Calculated properties

compound	case	method	remark	smallest of the three pseudocubic lattice parameters [Å]	length of the middle pseudocubic axis [Å]	long-axis lattice parameter of the pseudocubic cell [Å]
antipolar orthorhombic (Pbca) HfO2 with Al on 12.5% of the cation sites and compensating vacancies on 3.12% of the O sites	clamped to the polar phase's (001) plane at 0% biaxial strain, in its own lowest orientation, one quasi-random Hf28Al4O62 cell	DFT (PBEsol)	not checked against measurements	4.976	4.985	5.243
P21/c monoclinic ZrO2 with cation-site Al (3.12%) and anion-site Cl (1.56%)	fully relaxed, single Zr31AlO63Cl SQS	DFT-LDA	not checked against measurements	5.093	5.174	5.261